Calculated properties

2H-AlN, silicon replacing aluminum, M_tot = 1 μ_B at q = 0, M_tot = 0 μ_B at q = -1; DD-r2SCAN (remark: one charge is never the lowest (negative U)); mass-weighted atomic displacement between the relaxed 0 and -1 charge states 2.84 amu^½ Å; maximum atomic displacement between charge states 0 and -1 0.46 Å
m-HfO2, sulfur replacing oxygen, 3-coordinate O site, mean O–Hf bond length 2.08 Å, spin-only moments 0 μB (charge +8) and 1 μB (charge +7); HISS (remark: it has rearranged away from the named sites; the same atoms are lower as another defect; one charge is never the lowest (negative U); an unsure charge correction); mass-weighted atomic displacement between the relaxed +8 and +7 charge states 5.71 amu^½ Å; maximum atomic displacement between charge states +8 and +7 0.71 Å
Si-I, substitutional scandium, M_tot = 1 μ_B at q = 0, M_tot = 0 μ_B at q = -1; DD-r2SCAN; mass-weighted atomic displacement between the relaxed 0 and -1 charge states 3.39 amu^½ Å; maximum atomic displacement between charge states 0 and -1 0.40 Å
diamond-cubic Ge in Fd-3m, no. 227, substitutional niobium, M_tot = 1 μ_B at q = 0, M_tot = 2 μ_B at q = -1; DD-r2SCAN; mass-weighted atomic displacement between the relaxed 0 and -1 charge states 1.00 amu^½ Å; maximum atomic displacement between charge states 0 and -1 0.03 Å
O interstitial near the amorphous Al2O3/amorphous InGaZnO4 interface, 5.3 Å into the amorphous InGaZnO4 from interface 2, bonded to 1 Ga + 1 O + 1 Zn at charge +2, bonded to 1 Ga + 2 In at charge -2; HSE06 (remark: one site in one model; a metastable level; the glass itself may hold the carrier; this method missed its lab check; includes rebonding); ΔQ between the relaxed geometries of charge states 0 and -1 13.5 amu^½ Å
α-Al2O3 in R-3c, no. 167, interstitial carbon atom, net spin moment: 0 μB for charge +2, 1 μB for charge +1, metastable defect configuration for charge +2; DD-r2SCAN (remark: the same atoms are lower as another defect; one charge is never the lowest (negative U)); mass-weighted atomic displacement between the relaxed +2 and +1 charge states 3.37 amu^½ Å; maximum atomic displacement between charge states +2 and +1 0.54 Å
O interstitial near the amorphous HfO2/amorphous InGaZnO4 interface, 1.8 Å into the amorphous HfO2 from interface 1, bonded to 3 Hf at charge +2, bonded to 1 Ga + 2 Hf + 1 In at charge -2; HSE06 (remark: one site in one model; the defect moves or rebonds away from this site; not converged with the cell's size; this method missed its lab check; includes rebonding); ΔQ between the relaxed geometries of charge states +2 and 0 21.5 amu^½ Å
cubic GaP, ruthenium replacing gallium, M_tot = 0 μ_B at q = +1, M_tot = 1 μ_B at q = 0; HSE06; mass-weighted atomic displacement between the relaxed +1 and 0 charge states 2.11 amu^½ Å; maximum atomic displacement between charge states +1 and 0 0.14 Å
β-Ga2O3, carbon replacing oxygen, 3-fold Ga-coordinated O site, mean distance 1.91 Å, total magnetic moment 0 μB for q = +4 and 1 μB for q = +3, metastable configuration for q = +4; r2SCAN (remark: it has rearranged away from the named sites; one charge is never the lowest (negative U); an unsure charge correction); mass-weighted atomic displacement between the relaxed +4 and +3 charge states 2.93 amu^½ Å; maximum atomic displacement between charge states +4 and +3 0.19 Å
β-Si3N4, osmium replacing silicon, net spin moment: 1 μB for charge -1, 0 μB for charge -2, metastable defect configuration for charge -2; HISS (remark: one charge is never the lowest (negative U); a lower electronic state was found); mass-weighted atomic displacement between the relaxed -1 and -2 charge states 2.25 amu^½ Å; maximum atomic displacement between charge states -1 and -2 0.13 Å
α-quartz SiO2 in P3221, Ir on Si's site, net spin 3 μB at charge 0 and 2 μB at charge -1, in a metastable form at charge -1; r2SCAN; mass-weighted atomic displacement between the relaxed 0 and -1 charge states 4.53 amu^½ Å; maximum atomic displacement between charge states 0 and -1 0.59 Å
zinc-blende GaAs in F-43m, no. 216, missing arsenic atom, M_tot = 0 μ_B at q = +3, M_tot = 1 μ_B at q = +2; r2SCAN (remark: one charge is never the lowest (negative U); one charge would lose its carrier to a band); mass-weighted atomic displacement between the relaxed +3 and +2 charge states 4.87 amu^½ Å; maximum atomic displacement between charge states +3 and +2 0.31 Å